DFT results

Q: What does PBEsol on r²SCAN geometries give for one impact of a neutral 15 eV Ar atom on clean m-HfO2(-111) (incident along the normal, aimed at a point 0.1 Å from the highest atom, which is O, on a line that passes 0.10 Å from O at the top and 1.82 Å from Hf 0.9 Å below the top, slab at 0 K) (remark: not checked against measurements; one trajectory, not a mean)?
A: The energy of the relaxed post-impact slab and all outgoing species at rest, relative to the initial slab plus the isolated projectile is 1.74 eV.

Q: What does r²SCAN+rVV10 on r²SCAN geometries give for one impact of a neutral 50 eV Ar atom on Si(100)-(2×1), with one F on each dimer atom (incident along the normal, on a line that passes 1.31 Å from Si 2.5 Å below the top and 0.63 Å from Si 3.9 Å below the top, slab at 0 K) (remark: not checked against measurements; one trajectory, not a mean)?
A: The lasting energy change (of the relaxed slab holding the Ar and whatever left it, at rest, over the untouched slab and the free projectile) is 5.79 eV.